At the r²SCAN+rVV10 on rev-vdW-DF2 geometries level, an ordered monolayer of the alkene C10H20 (Si-H* + R-CH=CH2 → Si-CH2CH2R*, R = octyl) on H-terminated Si(110) (one H per surface Si atom) (molecular coverage 4.79 nm⁻², 2 per periodic cell) (remark: not checked against measurements) shows an average reaction energy per adsorbate (uncoated surface and gas as reference, negative = favourable) of -1.99 eV.

According to r²SCAN on HSE06 geometries, Se at the O position (Se_O) in m-hafnium dioxide (charge +1, spin 1/2, on the O site with 3 Hf at a mean 2.08 Å, about C1 symmetry, nucleus: O with 4 Hf at 2.13 to 2.32 Å, 2.93 Å from the atom with the most spin) (remark: this charge is never the stable one) has an e²qQ/h for ¹⁷O of -0.99 MHz and a Voronoi atomic spin population ρ of 0.020 electrons.

According to HSE06 ΔSCF on r²SCAN geometries, Be at the Al position next to a vacant As site (Be_Al–Va_As) in cubic aluminium arsenide (charge +2, atom: Al with 3 As at 2.39 Å, 3.0 Å from the defect) (remark: such values missed their lab check, which had only other elements; one k-point can split like atoms by about 0.3 eV) has an Al 2p core-level binding energy shift from the defect-free crystal of 1.24 eV.

According to r²SCAN+rVV10//rev-vdW-DF2, the reaction Si3H8* → SiH3SiHSiH3* + H* on Ni-terminated δ-Ni2Si(100) (axes b < a < c) precovered with 13.4 Si per nm² (1.05 nm² cell) (remark: the same calculation in rev-vdW-DF2 missed its lab check on clean surfaces' barriers) has an activation energy (E_a) relative to the adsorbed reactant state of 0.31 eV and a transition-state energy relative to the gas-phase reactant of -0.28 eV.

At the r²SCAN+rVV10 level, O adsorbed at 2.4 per nm² on Cl-terminated Ge(111) (one Cl on each top Ge) (1.25 nm² surface cell) (remark: a rebuilt layer, which a real surface needn't reach) shows an avg. Bader charge of added O (bonded to 2 Ge, ≥1 of them > 0.6 Å above it) of -1.30 e and a mean bonded O–Ge interatomic distance for introduced oxygen (coordinated by 2 Ge, at least one exceeding its height by more than 0.6 Å) of 1.794 Å.

At the RPBE//rev-vdW-DF2 level, Al(CH3CH(CH2)CH3)Cl* → AlCl* + CH3CH(CH2)CH3* on the Al-terminated D0_23-ZrAl3(110) surface (remark: this method puts whole depositions too far uphill) shows a reaction energy E_rxn, non-interacting separate adsorbates of 0.30 eV.

At the r²SCAN with HSE06 band edges level, interstitial Ti in Zn4SeS3 (space group P-43m) (an ordered alloy, in the growth that favours it most, with chemical potentials relative to the elements of -1.35 eV for Ti) (remark: a lower state may be missing; not checked against measurements) shows a formation energy in the +2 charge state with the Fermi level at the valence band maximum of -0.41 eV, a formation energy in the +1 charge state with the Fermi level at the valence band maximum of 1.30 eV, a formation energy in the -2 charge state with the Fermi level at the valence band maximum of 11.07 eV and a defect formation energy at mid-gap of 2.62 eV.

According to PBE0-D3(BJ)//ωB97X-D3(BJ), the oxidative addition RhCl3(g) + Cl2(g) → RhCl5(g) (remark: the same calculation in ωB97M-V missed its lab check on activation energies; a ground state's spin is unsure; spin-contaminated) has a singlet TS enthalpy relative to isolated reactants (T = 298 K) of 25.8 kJ mol⁻¹.

At the transition-state theory on PBEsol with r²SCAN+rVV10's prefactor level, a single B adatom on Ta(100) (remark: the same calculation in r2SCAN+rVV10 missed its lab check on barriers) shows a jump rate per path along the easiest diffusion direction at 25 °C of 1.2e-23 s⁻¹, a jump rate per path along the easiest diffusion direction at 100 °C of 2.1e-16 s⁻¹, a jump rate per path along the easiest diffusion direction at 250 °C of 3.8e-08 s⁻¹ and a jump rate per path along the easiest diffusion direction at 400 °C of 0.0015 s⁻¹.

According to DD-r²SCAN, Rh at the Ti position (Rh_Ti) in rutile titania (N↑ − N↓ equivalent to 3 μB at q = +2 and 2 μB at q = +1) (remark: depends on the cell's size; from an extrapolated curve; such values missed their lab check) has a Franck–Condon shift d_FC in charge state +2, from the geometry of charge state +1 of 0.92 eV and a S (q = +2, from the q = +1 geometry) of 26.

At the HSE06 (partly with r²SCAN force constants) + Boltzmann transport (3- and 4-phonon and isotope scattering) level, m-zirconium oxide (c > b > a) (remark: not checked against measurements; the host's anharmonic force constants fit less well than usual) shows a κ_ph (∥ b, T = 300 K) of 11.7 W m⁻¹ K⁻¹. Experimentally, it has a thermal conductivity of 7.1 W/(m K) (monoclinic, ceramic, 298 K, undoped).

At the HSE06 hybrid DFT level, a Mn interstitial (Mn_i) in hafnium zirconate (HfZrO4) (space group Cmmm) (remark: a lower state may be missing; this method missed its lab check on levels) shows a 0–0 transition energy for electron capture starting from charge state +3 of 2.70 eV, a Franck–Condon shift for electron capture at charge +3 of 1.44 eV, a ⟨ħω⟩ (e⁻ capture, initial q = +3) of 76 meV, a lower-bound estimate of the Huang–Rhys parameter S for electron trapping in charge state +3 of 18.9, a classical ΔE_b for nonradiative electron capture at charge +3 of 0.28 eV and an E_em (radiative e⁻ capture, initial charge +3) of 1.27 eV.

At the r2SCAN meta-GGA level, an In atom (bonded to 5 O; 3.89 Å from the defect) at interstitial H (charge -1; as H on metal; nearest metals In at 1.8 Å, In at 1.9 Å, In at 3.0 Å, In at 3.5 Å and Zn at 3.6 Å) in amorphous indium-zinc oxide (5:1 In:Zn) (remark: such values missed their lab check, which had only other elements; a learned potential made the glass; usually not the lowest form at this charge) shows a ¹¹⁵In quadrupolar coupling constant C_Q of 211 MHz and an EFG asymmetry parameter η of 0.12.

At the r2SCAN meta-GGA level, an O atom (bonded to 1 In and 3 Zn; 3.64 Å from the defect) at interstitial H (charge +1; as a hydroxyl; nearest metals Zn at 2.2 Å, Zn at 2.4 Å, Zn at 2.5 Å, Zn at 2.6 Å and Zn at 3.0 Å) in amorphous indium-zinc oxide (1:5 In:Zn) (remark: such values missed their lab check; a learned potential made the glass; includes a lasting rearrangement of the glass) shows a NQCC C_Q for ¹⁷O of 2.92 MHz and an EFG asymmetry parameter η of 0.60.

At the DD-r²SCAN level, a vacant Sn site (Va_Sn) in rutile stannic oxide (space group P42/mnm) (N↑ − N↓ equivalent to 2 μB at q = -2 and 1 μB at q = -3) (remark: one charge is never the lowest (negative U)) shows a charge-state transition level (2-/3-) referenced to the VBM of 2.91 eV and a charge-state transition level (2-/3-) under the CBM of 1.08 eV.

At the HSE06 ΔSCF on r²SCAN+rVV10 geometries level, a surface N atom (bonded to 2 H, and to O of the adsorbate; donating an H bond to N; 0.6 Å above the adsorbate-free surface's top heavy atom) beside reacted O3 (split into H2NO (with NH2 from the slab, with no bond to the surface) and O2 (on Si)) on β-Si3N4 (10-10) with surface densities of 4.5 nm⁻² for NH2 and 4.5 nm⁻² for NH (coverage = 0.76/nm2) (remark: its lab check passed, but had no case like this; other products may be lower; less sure, as electrons probably drifted into a level that the hole pulls down) shows an E_B(N 1s) (adsorbate-free surface E_vac = 0, calibrated to one experimental line) of 405.24 eV and a N 1s CLS relative to the substrate component of 3.84 eV.

At the r2SCAN meta-GGA level, In-site-doped In2O3 (Ia-3) with [B]/([B] + [In]) = 3.12% (9.5×10²⁰ cm⁻³) (neutral impurity under periodic boundary conditions, site surrounded by 6 O, site-symmetry group 1, cell held at the undoped r2SCAN lattice, without spin-orbit coupling) (remark: not checked against measurements; another form is close in energy, and other methods may prefer it) shows a ΔE on doping of the lowest split VBM level of -0.165 eV, a share of the valence-band-edge spectral weight in the lowest split level of 32 %, an energy shift upon doping of the second-lowest component of the split valence band maximum of 0.092 eV and a spectral weight of the second-lowest sublevel of the split valence band edge of 45 %.

According to detailed balance with unit sticking on rev-vdW-DF2, MeCpH/Ir(100) (MeCpH: 1-methylcyclopentadiene) (remark: this method missed its lab check on binding energies) has a log10 of the rate constant for desorption in s⁻¹ at 200 °C of -13.3, a log10 of the rate constant for desorption in s⁻¹ at 300 °C of -7.6 and a log10 of the rate constant for desorption in s⁻¹ at 400 °C of -3.7.

At the ωB97M-V/C-PCM//B3LYP-D4 level, the aqueous cleavage of the Si-Sb bond of SiF3-SbH2 (a cluster model of antimony-doped silicon) by HF (associative pathway, 3 additional explicit waters, etchant concentration 1 mol/L) (remark: this method missed its lab check) shows a relative free energy of the product complex (PC) at 25 °C, with the sum of the isolated reactants set to zero of -61.5 kJ mol⁻¹.

According to rev-vdW-DF2, the reaction Co(iPr-amd)2(g) + 2 SiH3CH3(g) → CoSi2(s) + 2 CH3CH(CH3)NCCH2(g) + 2 CH3CN(g) + 2 C2H4(g) + 7 H2(g) (iPr-amd: N,N'-diisopropylacetamidinate) (remark: this method missed its lab check, putting depositions too far uphill) has an electronic energy change of the reaction, ΔE of 6.29 eV, a reaction Gibbs energy at 200 °C with all gaseous species at partial pressures of 1 bar of -1.85 eV, a reaction Gibbs energy at 300 °C with all gaseous species at partial pressures of 1 bar of -3.26 eV and a reaction Gibbs energy at 400 °C with all gaseous species at partial pressures of 1 bar of -4.68 eV.

At the DD-PBE0 on HSE06 geometries level, Zn at the In position next to Zr at the In position (Zn_In–Zr_In) in bixbyite indium sesquioxide (charge +1, spin 1/2, on the In site with 6 O at a mean 2.19 Å and the In site with 6 O at a mean 2.19 Å, about C1 symmetry, nucleus: Zn with 5 O at 2.05 to 2.18 Å, part of the defect, 2.67 Å from the atom with the most spin) (remark: the isotropic part lacks core polarization) shows a ⁶⁷Zn isotropic hyperfine interaction A_iso of -16.5 MHz and a Zn-67 anisotropic HFCC A_dip (A∥ = A_iso + 2A_dip) of 1.10 MHz.

According to r2SCAN meta-GGA, a free-standing [100] nanowire (d = 0.93 nm) of zirconium disilicide (ZrSi2) (space group Cmcm) (15 atoms/cell, cell formula Zr5Si10) (remark: not checked against measurements; partly reconstructed from the ideal cut; magnetic here, unlike the bulk, perhaps spuriously) has a per-atom excess energy E_exc vs. bulk (0 K) of 0.815 eV atom⁻¹ and a (E − E_bulk)/A at 0 K (A the nominal surface area) of 1.82 J m-2.

At the r²SCAN with a full core hole level, an O atom (neighbours Ga at 1.86 Å (which has 5 O), Ga at 1.87 Å (5 O), Ga at 2.06 Å (5 O), Zn at 2.43 Å (5 O)) in amorphous gallium-zinc oxide (5:1 Ga:Zn) (defect-free quenched configuration #5, spectral broadening 1 eV, measured ZnO peak used as the energy calibration standard) (remark: such values missed their lab check; a learned potential made the glass) shows an O K-edge XANES onset energy at σ = 0.25 Mb of 532.49 eV, an intensity-weighted mean energy of the O K-edge absorption (528–548 eV) of 539.03 eV, a 1st peak energy in O K-XANES (of 2 peaks) of 534.0 eV and a hν at the 2nd of 2 O K-edge absorption maxima of 540.9 eV.

According to r2SCAN meta-GGA, an added Zn atom in a-Ta3N5 (E_F at midgap) (remark: not checked against measurements; a learned potential made the glass) has an energetically favoured charge state of 2 e.